DFT results

LDA run on MgZrNi2In intermetallic [Cmmm, no. 65] (remark: doubtful: it includes the strain energy of another functional's geometry) finished: ΔH_f = -0.30 eV/atom
PBE run on molybdenum rhenium sulfide MoReS4 [Cm, no. 8], two-dimensional (2D) nanosheet, 1 monolayer (remark: doubtful: it includes the strain energy of another functional's geometry) finished: ΔH_f = -0.59 eV/atom
PET-MAD-S 1.6 (machine-learned potential) run on Zr3CN2 [I4/mmm, no. 139] finished: ΔH_f = -1.72 eV/atom
PBE run on W2Mo2Te5Se3 [Cm] (remark: doubtful: it includes the strain energy of another functional's geometry) finished: ΔH_f = -0.32 eV/atom
PET-OMat-S (machine-learned potential) run on PtPd3Si3Ge [Cc, no. 9] finished: ΔH_f = -0.52 eV/atom
TPSS run on TaVTe5Se3 [P1, no. 1] (remark: doubtful: it includes the strain energy of another functional's geometry) finished: ΔH_f = -0.33 eV/atom
PBEsol run on In6P2As2BiSb [C2, no. 5] finished: ΔH_f = -0.09 eV/atom
r²SCAN+D3(BJ) run on hafnium tin sulfide HfSn3S8 [C2/m, no. 12] finished: ΔH_f = -0.88 eV/atom
PET-MAD-S 1.6 (machine-learned potential) run on Au2Cu intermetallic [P-3m1, no. 164] finished: ΔH_f = 0.01 eV/atom
PBEsol+D3(BJ) run on Al4TeSeSO, two-dimensional (2D) nanosheet (remark: doubtful: it includes the strain energy of another functional's geometry) finished: ΔH_f = -0.80 eV/atom
PBEsol run on Ga2Al3PAs4 [I-4m2, no. 119] finished: ΔH_f = -0.41 eV/atom
PBEsol run on Pt6Si2Ge [P-6, no. 174] finished: ΔH_f = -0.58 eV/atom
PBE+D3(BJ) run on MoSeTe [Pm, no. 6] finished: ΔH_f = -0.39 eV/atom
r2SCAN run on strontium titanium tin oxide Sr2TiSnO6 [P4/mmm, no. 123] finished: ΔH_f = -2.98 eV/atom
PET-MAD-S 1.6 (machine-learned potential) run on hafnium titanium nitride HfTi3N2 [Pmn2_1, no. 31] finished: ΔH_f = -1.44 eV/atom
MACE-MPA-0 (machine-learned potential) run on Cd3SSe2 [Cmc21] finished: ΔH_f = -0.64 eV/atom
LAK run on Zr2TaNbN4 [Pmm2] (remark: doubtful: it includes the strain energy of another functional's geometry) finished: ΔH_f = -1.44 eV/atom
r2SCAN run on HfNbVTiO8 [Pmmm] (remark: doubtful: it includes the strain energy of another functional's geometry) finished: ΔH_f = -3.12 eV/atom
PBEsol run on InGa5AsSb5 [Cm, no. 8] (remark: doubtful: it includes the strain energy of another functional's geometry) finished: ΔH_f = -0.13 eV/atom
r²SCAN+D3(BJ)-ATM run on LaSi2TaO8 [I-4m2] finished: ΔH_f = -3.11 eV/atom
SevenNet-l3i5 (machine-learned potential) run on TaTi2Ge2Si4 [P2, no. 3] finished: ΔH_f = -0.48 eV/atom
rSCAN run on rock-salt AgCl [Fm-3m, no. 225] (remark: doubtful: it includes the strain energy of another functional's geometry) finished: ΔH_f = -0.61 eV/atom [experiment: formation enthalpy = -127 kJ/mol (cubic, 293 K)]
r2SCAN run on Al2BN3 [Amm2, no. 38] (remark: doubtful: it includes the strain energy of another functional's geometry) finished: ΔH_f = -1.09 eV/atom
r2SCAN run on Al6AsP2Sb3 [P31m, no. 157] finished: ΔH_f = -0.41 eV/atom